First-principles data

| Formula | Symmetry | System | Method | Result |
|---|---|---|---|---|
| Cs3Fe2O4 | Cmcm | - | PBE+U | lattice constant a 6.611 Å; unit cell dimension b 10.62 Å; unit cell dimension c 11.48 Å |
| Ga2Al2SbPAs2 | Aem2 | - | PBEsol | V/N 23.5 Å³ per atom |
| rhombohedral TiAl4 | R-3m, No. 166 | - | PBE | calculated VBM–CBM gap 0.00 eV |
| tetragonal MnFe4B2Ge | I4/mcm, No. 140 | - | PBE | largest on-site spin moment 2.190 μ_B |
| rhombohedral BaSc2TiO6 | R32, No. 155 | 2.5 GPa | rigid-ion Morse (force field) | V/N 13.0 Å³ per atom |
| hafnium disulfide | - | atomically thin sheet | MS2 | calculated VBM–CBM gap 1.54 eV |
| trigonal InGa3Se4 | P3m1, No. 156 | - | r²SCAN+D3(BJ) | mh* (harmonic average over directions) 0.288 m0 |
| monoclinic Sc2In2AlN5 | Cm, No. 8 | - | PBEsol | lattice constant a 10.41 Å; unit cell dimension b 3.169 Å; unit cell dimension c 7.764 Å; volumetric mass density 6.187 g/cm^3; average nearest-neighbour interatomic distance 2.171 Å; β angle of the conventional unit cell 119.2 ° |
| rhombohedral HfZr4CN4 | R-3m, No. 166 | +4.5% strain applied along the [0001] axis | LDA | density of electronic states g(E) within roughly 0.2 eV on either side of the Fermi level 0.283 states/eV per atom; strain energy Es 25.17 meV per atom; uniaxial stress (tension positive) 15.80 GPa |
| tetragonal Ni4AgAuSn2 | P4/mmm, No. 123 | (001) plane strained biaxially by -1.5% | PBE | lattice constant a 4.309 Å; unit cell dimension c 6.397 Å; volumetric mass density 10.86 g/cm^3; average nearest-neighbour interatomic distance 2.681 Å; minimum first-shell distance around Ni 2.679 Å; longest Ni bond length in the first coordination shell 2.687 Å |
| trigonal Sc5FeN6 | P-3m1, No. 164 | - | PET-OMat-S (machine-learned potential) | formation energy per atom -1.60 eV per atom |
| orthorhombic Rb2NiP2 | Cmcm, No. 63 | - | PBE | magnetic moment per atom 0.00 Bohr magnetons per atom |